DFT results

Calculations on the reaction SiBrI* → SiI* + Br* on Si-terminated C49-TiSi2(021) (axes a < c < b) with rev-vdW-DF2 (remark: not checked against measurements) yield a reaction energy (each species adsorbed separately) of -0.80 eV.
Calculations on the gas-phase reaction Al(acac)(CH3)2 → Al(CH3)2 + acac (acac: acetylacetonate) with ωB97M-V//PBE0-D3(BJ) (remark: not checked against measurements) yield a reaction enthalpy at 298 K of 582.3 kJ/mol.
Calculations on the gas-phase reaction [Ti(SH)4]2 → 2 Ti(SH)4 with a collision-limit estimate on PBE0-D3(BJ) (remark: not checked against measurements) yield a log10 of an upper bound on the high-pressure rate constant in s⁻¹ (200 °C) of 9.9 and a log10 of an upper bound on the high-pressure rate constant in s⁻¹ (300 °C) of 11.8.
With HISS, we obtain for a Sb dopant on a N site in hexagonal GaN (spin magnetic moments of 2 and 1 μB in charge states +2 and +1, respectively) (remark: the spin is unsure; this method missed its lab check) a transition level above valence band (+2/+1) of 0.77 eV and a transition level below conduction band (+2/+1) of 3.29 eV.
Calculations on an O atom (bonded to 1 In, 1 Ga and 1 Zn; 3.80 Å from the defect) at an O vacancy holding one H (charge +1; as H on metal; the missing O was bonded to 2 In, 1 Ga and 1 Zn; nearest metals In at 2.0 Å, Zn at 2.2 Å, In at 2.8 Å, Ga at 3.3 Å and Ga at 3.5 Å) in amorphous InGaZnO4 (cooled at 270 K/ps) with r²SCAN (remark: not checked against measurements; a learned potential made the glass; includes a lasting rearrangement of the glass; without the cell's charged background, about 0.2 eV higher per unit of positive charge; with the core hole its sign may differ) yield an initial-state O 1s binding-energy shift (relative to its element's mean in the defect-free film) of -0.10 eV and an initial-state O 1s binding-energy shift (relative to the same atom without the defect) of -0.07 eV.
Calculations on a 6-atom ruthenium nucleus on the surface of monolayer MoS2 (most favorable adsorption geometry found, cluster unreacted with the surface) with HSE06+D3(BJ)//r2SCAN+rVV10 (remark: the same calculation in r2SCAN+rVV10 missed its lab check; its magnetic state differs between methods) yield a binding energy per atom against isolated adatoms (positive if bound) of 1.00 eV and a binding energy per atom against free atoms (positive if bound) of 3.70 eV.
With B2GP-PLYP-D3(BJ)//ωB97X-D3(BJ), we obtain for the gas-phase ion-pair formation e⁻ + As(CF3)2 → As(CF3)⁺ (rearranged) + CF3⁻ + e⁻ (remark: not checked against measurements) a thermochemical threshold energy at 0 K of 9.33 eV.
With r²SCAN, we obtain for scandium-doped Hf0.5Zr0.5O2 in the polar Pca2_1 phase, Sc on 6.25% of cation sites with compensating V_O on 1.56% of O sites (on a (111) polar-phase template at -2% epitaxial strain, in its own energetically favored orientation, one Hf15Zr15Sc2O63 quasirandom configuration) (remark: not checked against measurements) a shortest edge of the pseudocubic cell of 5.023 Å, a middle edge of the pseudocubic cell of 5.057 Å and a longest edge of the pseudocubic cell of 5.207 Å.
With ωB97M-V/SMD//B3LYP-D4 with no outer waters and a literature proton hydration energy, we obtain for the aqueous-phase conversion of [VOF2(H2O)3]⁺ to [VOF2(OH)(H2O)2] with release of H⁺ (remark: this method missed its lab check; the method's mean absolute error on like measurements is 4.1 log units) a pKa at 25 °C of -11.6 and a standard Gibbs energy of reaction at 25 °C of -66.1 kJ/mol.
Calculations on a C dopant on a P site in zinc-blende BP in No. 216 (defects of charge -1 at 1 × 10²⁰ cm⁻³, no scattering by free electrons or holes) with HSE06 (partly with r2SCAN force constants) + T-matrix and Boltzmann transport (remark: the same calculation in r2SCAN missed its lab check on dopants that give free carriers; from a small supercell, whose images affect the defect strongly) yield a lattice thermal conductivity at 300 K (with only the defect's mass change) of 407 W/(m K) and a lattice thermal conductivity at 300 K (with only the defect's force-constant change) of 471 W/(m K).
Calculations on the reaction Hf(HCOO)4* → Hf vacancy + Hf(HCOO)4(g) at a top Hf atom (originally bonded to already come out onto the surface, 6.3 Å from its site, and has 6 F) on F-terminated m-HfO2(-111) (18.3 F nm⁻²) (reconstructed surface, 1.31 nm² cell) with ωB97M-V//r2SCAN+rVV10 (remark: not checked against measurements; the surface has many rebuilt forms, and lower ones may exist; the surface is metastable, as it has a lower form) yield a desorption energy of the etch product of 4.78 eV.
With LAK, we obtain for InTe-II (after r2SCAN structural relaxation) (remark: without dispersion, so weakly bound layers or chains may lie too far apart) a mean Fermi velocity of 10.8 ×10⁵ m/s.
With RPBE//rev-vdW-DF2, we obtain for the loss of one H atom from adsorbed CH3O to the Cu(111) surface, leaving HCHO* and H* (remark: not checked against measurements) a reaction energy (each species adsorbed separately) of 1.01 eV.
With r2SCAN+rVV10, we obtain for one Co atom on free-standing pristine monolayer 1T-HfS2 (where it lands) (remark: this method missed its lab check) a distance from the sheet's mid-plane of 1.91 Å.
Calculations on a Zn atom (bonded to 4 O; 3.75 Å from the defect) at an O vacancy (charge +2; the missing O was bonded to 1 In and 3 Zn; nearest metals In at 1.6 Å, Zn at 2.5 Å, Zn at 2.5 Å, Zn at 2.7 Å and Ga at 3.0 Å) in amorphous multicomponent oxide with In, Ga and Zn cations in a mole ratio of 1:1:4 with HSE06 on r2SCAN geometries (remark: such values missed their lab check; a learned potential made the glass) yield a quadrupole coupling C_Q of ⁶⁷Zn of 15.0 MHz.
With r2SCAN+rVV10, we obtain for Li interstitial inside the layer of free-standing monolayer 2H-MoTe2 a most stable charge with Fermi level in mid gap of 0.00 e.